First-principles data

Compound; Space group; Functional; Result
Co1 Ge2 Sr1 Zn1; I4̄m2; DFT (r2SCAN); "principal component of the electric field gradient at the strontium site 0.09 ×10²¹ V/m²; η of the EFG at Sr 0.09; Sr quadrupolar coupling constant CQ (absolute value) 0.655 MHz; highest ν_NQR(Sr) 0.109 MHz; principal component of the electric field gradient at the cobalt site -7.14 ×10²¹ V/m²; η of the EFG at Co 0.60"
Ba2 Cr1 Hg1 O6; P1̄; DFT (r2SCAN); "principal component of the electric field gradient at the mercury site -78.2 ×10²¹ V/m²; η of the EFG at Hg 0.08; Hg quadrupolar coupling constant CQ (absolute value) 732 MHz; highest ν_NQR(Hg) 366 MHz"